DFT results

formula; space group; case; method; remark; result
TaNb2MoC2; P3m1; substitutional Mn impurity at the Ta site, 1 in 4; TM; -; "density of states within about 0.4 eV of the Fermi level 0.427 states/eV per atom; spin polarisation near the Fermi level 6.37 %; net spin moment of the cell 2.211 μB; largest spin moment on one atom 2.630 μB"
Ti3S4Se2; P3m1; -; DFT (LDA); -; density of states within about 0.4 eV of the Fermi level 0.296 states/eV per atom
La2Ta2O5Se2; I4/mmm; neutral La interstitial, 33-atom cell; DFT-r2SCAN; doubtful: the average over energy may be far from the value at the Fermi level itself, and can even change the other way; density of states within about 0.4 eV of the Fermi level 0.356 states/eV per atom
PdWP2; P63/mmc; Bi substituting for P, 1 in 16; DFT-r2SCAN; -; density of states within about 0.4 eV of the Fermi level 0.297 states/eV per atom
W2MoVO8; Cmm2; -; DFT-PBEsol; -; density of states within about 0.4 eV of the Fermi level 0.403 states/eV per atom
Sc2Co3Si; P63/mmc; -; DFT (LDA); -; density of states within about 0.4 eV of the Fermi level 0.990 states/eV per atom
Hf3S5Te; P3m1; Sb substituting for Te, 1 in 4; HSE06+D3(BJ); -; density of states within about 0.4 eV of the Fermi level 0.150 states/eV per atom
SrNiGe2; R-3m; neutral Ge-on-Ni antisite, 32-atom cell; r²SCAN+rVV10; -; density of states within about 0.4 eV of the Fermi level 0.300 states/eV per atom
Ba3Ge2Si2; Immm; As substituting for Si, 1 in 10; DFT-PBEsol; -; density of states within about 0.4 eV of the Fermi level 0.557 states/eV per atom
Ti3B4; C2/m; substitutional Ag impurity at the Ti site (7-fold site), 1 in 15; DFT-HSE06; -; density of states within about 0.4 eV of the Fermi level 0.258 states/eV per atom
MnPdNiAu; I-4m2; substitutional Pt impurity at the Ni site, 1 in 8; DFT-PBEsol; -; "density of states within about 0.4 eV of the Fermi level 0.893 states/eV per atom; spin polarisation near the Fermi level -3.56 %; net spin moment of the cell 0.528 μB; largest spin moment on one atom 3.762 μB"
MgY3Co8; R3m; neutral vacancy on the Y sublattice (next to 12 Co and 4 Y), 36-atom cell; DFT-PBEsol; -; "density of states within about 0.4 eV of the Fermi level 1.195 states/eV per atom; spin polarisation near the Fermi level -55.29 %; net spin moment of the cell 26.76 μB; largest spin moment on one atom 1.461 μB"